{"formula": "rhombohedral Cd4MnS5", "sg": "R3m, #160", "xc": "DFT-LDA", "volume [Å³/atom]": 23}